Simulation summary

Crystal & System & Theory & Remark & Thermochemical reaction threshold ΔE(0 K) [eV] \\
\hline
the gas-phase dissociative electron attachment e⁻ + Ti(OEt) → Ti⁻ + OEt & - & ωB97M-V//ωB97X-D3(BJ) & not checked against measurements; a ground state's spin is unsure; a structure keeps a stray imaginary mode & 3.71 \\
gas-phase dissociative electron attachment e⁻ + CrO2HEt → CrO2Et + H⁻ & - & B2GP-PLYP-D3(BJ)//ωB97X-D3(BJ) & not checked against measurements; the double hybrid and the other functionals disagree; spin-contaminated & 2.95 \\
the gas-phase dissociative electron attachment e⁻ + BCl2(OSiH3) → BCl(OSiH3) + Cl⁻ & - & B2GP-PLYP-D3(BJ)//ωB97X-D3(BJ) & not checked against measurements & 1.54 \\
electron-impact fragmentation of Co(O)H gas into the cation CoO⁺ and the atomic anion H⁻ & - & CCSD(T)//ωB97X-D3(BJ) & not checked against measurements; some of this molecule's thresholds have a large triples correction & 10.45 \\
dissociative ionization of gaseous ScCl$_{3}$(AsH$_{3}$) by electron impact to give ScCl$_{3}$ + AsH$_{3}$⁺ + 2 e⁻ & - & B2GP-PLYP-D3(BJ)//ωB97X-D3(BJ) & not checked against measurements & 10.59 \\
gas-phase dissociative ionization e⁻ + Al(iPr)3 → Al(iPr)2 + iPr⁺ + 2 e⁻ & - & ωB97M-V//ωB97X-D3(BJ) & not checked against measurements & 10.34 \\
TiOI⁻ + I dissociation channel of electron attachment to an isolated TiOI$_{2}$ molecule & - & CCSD(T)//ωB97X-D3(BJ) & not checked against measurements; some of this molecule's thresholds have a large triples correction & 1.54 \\
dissociative attachment process e + C$_{5}$F$_{12}$ → F⁻ + CF$_{3}$CF$_{2}$CF$_{2}$CF$_{2}$CF$_{2}$ in the gas phase & parent molecule: perfluoropentane & r²SCAN-D4//ωB97X-D3(BJ) & not checked against measurements & 1.85 \\